Computed values

r2SCAN+U gives GaCoLi<sub>2</sub>O<sub>4</sub> (#186) a quadrupole coupling constant C<sub>Q</sub> of ⁷Li of 0.287 MHz.
r2SCAN+U predicts that Mo<sub>2</sub>AlLiO<sub>8</sub> (#148) has a quadrupole coupling constant C<sub>Q</sub> of ⁷Li of 0.549 MHz.
r2SCAN+U gives MoLiCsO<sub>4</sub> (#146) a quadrupole coupling constant C<sub>Q</sub> of ⁷Li of 0.384 MHz.
r2SCAN+U gives KLiO (Cmce) a quadrupole coupling constant C<sub>Q</sub> of ⁷Li of 0.610 MHz.